DFT results

Rb₂TiF₅ (rubidium titanium fluoride) in P4/mmm by DFT-PBEsol -> atomic volume 19.1 Å³ per atom
NiPd3InSb in P3m1 by OFR2 -> atomic volume 16.0 Å³ per atom
Bi₇PS₁₂ in Pm by rev-vdW-DF2 -> atomic volume 24.6 Å³ per atom
RuIr8 in I4/mmm, +3% uniaxial strain along [100] by MACE-MPA-0 (machine-learned potential) -> atomic volume 14.5 Å³ per atom
intermetallic Y₂IrPd₃ in R-3m by PET-MAD-S 1.6 (machine-learned potential) -> atomic volume 18.4 Å³ per atom
Ca2USb2O10 in C2/m by DFT-r2SCAN -> atomic volume 14.0 Å³ per atom
intermetallic TiRh₇ in Fm-3m by SevenNet-l3i5 (machine-learned potential) -> atomic volume 14.3 Å³ per atom
W₂Si₃C₅ in Imm2, +1.5% uniaxial strain along [010] by DFT-PBEsol -> atomic volume 11.5 Å³ per atom
AuSbSn in R-3m by DFT-PBEsol -> atomic volume 25.6 Å³ per atom
Ga₂CoFeMn₂Mo₂ in P-4m2 by DFT-PBEsol -> atomic volume 12.2 Å³ per atom
intermetallic Sc₂LiCu₂ in I4/mmm by DFT-PBEsol -> atomic volume 17.0 Å³ per atom
Pt7In in Fm-3m by MS1 -> atomic volume 15.2 Å³ per atom
NbWMn2 in Fm-3m by revTPSS -> atomic volume 13.5 Å³ per atom
β-TiAl₂O₅ by DFT-PBEsol -> atomic volume 10.2 Å³ per atom
Nb4CN3 in Cmmm by DFT-PBEsol -> atomic volume 10.6 Å³ per atom
Pb₇SnSe₈ (lead tin selenide) in Fm-3m by DFT-HSE06 -> atomic volume 29.1 Å³ per atom